Simulation summary

wurtzite AlN with Ca on 16.7% of the cation sites and Zr on 16.7% of the cation sites, (0001) film at +1% biaxial strain, one quasi-random Al32Ca8Zr8N48 cell
functional: r²SCAN+rVV10
remark: not checked against measurements
static permittivity perpendicular to c (at fixed strain): 10.36
static permittivity along c (at fixed strain): 13.71

wurtzite AlN, (0001) film at -2% biaxial strain
functional: DFT (LDA)
remark: not checked against measurements
static permittivity perpendicular to c (at fixed strain): 7.77
static permittivity along c (at fixed strain): 9.16

wurtzite Al0.75Sc0.25N with Ca on 8.33% of the cation sites and Hf on 8.33% of the cation sites, stress-free, one quasi-random Al28Sc12Hf4Ca4N48 cell
functional: DFT-r2SCAN
static permittivity perpendicular to c (at fixed strain): 9.90
static permittivity along c (at fixed strain): 14.18

Dy-doped wurtzite AlN with Dy on 16.7% of cation sites, stress-free, one quasi-random Al40Dy8N48 cell
functional: DFT-HSE06
static permittivity perpendicular to c (at fixed strain): 9.01
static permittivity along c (at fixed strain): 11.20

wurtzite AlN alloyed with Y at 8.33% of cation sites, where Y-containing and Y-free basal cation planes alternate, stress-free, Al44Y4N48 cell
functional: DFT (LDA)
static permittivity perpendicular to c (at fixed strain): 8.84
static permittivity along c (at fixed strain): 10.36

(Zn, W)-codoped w-AlN with Zn on 6.25% and W on 2.08% of cation sites, stress-free, one quasi-random Al44Zn3WN48 cell
functional: DFT-HSE06
static permittivity perpendicular to c (at fixed strain): 8.19
static permittivity along c (at fixed strain): 10.07